Relaxed structures from a DFT study of the gas-phase protolysis WHCp2I + HI → WCp2I2 + H2

They can include metastable forms and fragments. Learned potentials proposed many of the starting structures.

A free molecule (10 C, 10 H, 2 I and 1 W atoms, singlet), relaxed in ωB97X-D3(BJ):
23
pbc="F F F"
W 0.294 -0.042 0.291
C -0.867 1.231 1.933
H -0.362 1.842 2.675
C -1.196 1.637 0.604
H -1.077 2.638 0.194
C -1.845 0.513 -0.011
H -2.352 0.528 -0.969
C -1.818 -0.6 0.898
H -2.252 -1.586 0.749
C -1.242 -0.112 2.11
H -1.068 -0.696 3.008
C 2.101 -0.011 -1.262
H 3.074 0.41 -1.028
C 1.734 -1.355 -1.077
H 2.382 -2.131 -0.681
C 0.36 -1.517 -1.429
H -0.189 -2.456 -1.444
C -0.089 -0.236 -1.898
H -1.04 -0.043 -2.381
C 0.97 0.721 -1.735
H 0.963 1.77 -2.022
I 1.275 -2.005 1.973
I 2.245 1.5 1.502

The reactants' complex (10 C, 12 H, 2 I and 1 W atoms, singlet), relaxed in ωB97X-D3(BJ):
25
pbc="F F F"
W 0.045 -0.275 0.336
C -1.717 0.608 -0.756
H -1.679 1.544 -1.309
C -1.444 -0.709 -1.26
H -1.174 -0.949 -2.284
C -1.682 -1.667 -0.213
H -1.613 -2.751 -0.28
C -2.159 -0.926 0.906
H -2.413 -1.346 1.875
C -2.173 0.449 0.59
H -2.46 1.254 1.265
C 1.354 -0.474 -1.451
H 0.991 -0.754 -2.435
C 1.88 -1.381 -0.464
H 1.967 -2.463 -0.541
C 2.382 -0.573 0.595
H 2.827 -0.947 1.513
C 2.137 0.786 0.308
H 2.383 1.627 0.955
C 1.485 0.871 -0.963
H 1.229 1.788 -1.488
H 0.006 1.075 1.365
I 0.308 -1.424 2.845
I -0.319 4.105 0.239
H -0.161 2.531 0.653
